First-principles data

Ag3GeO4 [P-43n, No. 218] was studied in DFT (r2SCAN), where its energy of formation equals -0.76 eV per atom.
Within the study of adsorption in HSE06+D4 (starting from r2SCAN's structures), the (110) surface plane of SiTi3 [P42/n, No. 86] is found to have an adsorption energy of H by HSE06+D4 of -1.40 eV, an adsorption energy of N by HSE06+D4 of -3.43 eV and an adsorption energy of H less that of N by HSE06+D4 of 2.03 eV.
Within r2SCANh, Bi8Ga15P8Ru [P1, No. 1] is found to have a computed band gap of 0.00 eV.
The (101) surface plane of As4Hf3Pd4 [Immm, No. 71] was studied in DFT (r2SCAN), where its surface energy equals 0.75 J/m².
Within DFT (LDA), Co3In2O8 [C2/m] (compare: mixture) is found to have a volume in LDA of 10.05 Å³ per atom, a formation energy in LDA of -1.543 eV per atom and a largest moment on an atom in LDA of 0.32 μB.
Within r2SCAN+U+rVV10, the (10-11) surface plane of As2CoO6 [P-31m, No. 162] is found to have a surface energy of 1.26 J/m².
Within revTPSS, CaN3Ti2 [P-3m1, No. 164] is found to have a density of 4.57 g/cm³ and a states at Fermi level of 0.28 per eV per atom.
Within DFT (r2SCAN), MgCdZn2S4 [I-42m] is found to have an energy of formation of -1.09 eV per atom.